- Zr2Ni2InSb (zirconium nickel indium antimonide) (space group I-42d), electrons in the conduction band: r2SCAN + spin-orbit coupling (remark: The undoped crystal's own electrons and holes change the coefficient by 10 μV/K or more up to 10¹⁸ per cm³ at 600 K and up to 10¹⁹ at 900 K, and the second set's often at heavier doping and lower temperature too. Those values hang on the gap, and on giving electrons and holes the same relaxation time. HSE06 gives these bands a gap of 0.58 eV) thermopower at 900 K for a doping level of 1e+18 cm⁻³ -218 μV K⁻¹, thermopower at 900 K for a doping level of 1e+19 cm⁻³ -288 μV K⁻¹, thermopower at 900 K for a doping level of 1e+20 cm⁻³ -301 μV K⁻¹, thermopower at 900 K for a doping level of 1e+21 cm⁻³ -130 μV K⁻¹
- LiAlSe2 (space group Pna21), holes: r2SCAN + spin-orbit coupling thermopower at 900 K for a doping level of 1e+18 cm⁻³ 727 μV K⁻¹, thermopower at 900 K for a doping level of 1e+19 cm⁻³ 529 μV K⁻¹, thermopower at 900 K for a doping level of 1e+20 cm⁻³ 334 μV K⁻¹, thermopower at 900 K for a doping level of 1e+21 cm⁻³ 154 μV K⁻¹
- Al6Ge5 (space group R-3c), electrons: r2SCAN + spin-orbit coupling (remark: The undoped crystal's own electrons and holes change the coefficient by 10 μV/K or more up to 10¹⁸ per cm³ at 600 K and up to 10¹⁹ at 900 K, and the second set's often at heavier doping and lower temperature too. Those values hang on the gap, and on giving electrons and holes the same relaxation time. r2SCAN usually makes a gap too narrow. HSE06 gives these bands a gap of 0.78 eV) thermopower at 900 K for a doping level of 1e+18 cm⁻³ -189 μV K⁻¹, thermopower at 900 K for a doping level of 1e+19 cm⁻³ -434 μV K⁻¹, thermopower at 900 K for a doping level of 1e+20 cm⁻³ -316 μV K⁻¹, thermopower at 900 K for a doping level of 1e+21 cm⁻³ -137 μV K⁻¹
- potassium bicarbonate (space group P2_1/c), valence-band holes: r2SCAN + spin-orbit coupling (remark: The holes are so heavy that they may hop rather than move in bands, which the calculation assumes) thermopower at 900 K for a doping level of 1e+18 cm⁻³ 799 μV K⁻¹, thermopower at 900 K for a doping level of 1e+19 cm⁻³ 600 μV K⁻¹, thermopower at 900 K for a doping level of 1e+20 cm⁻³ 402 μV K⁻¹, thermopower at 900 K for a doping level of 1e+21 cm⁻³ 200 μV K⁻¹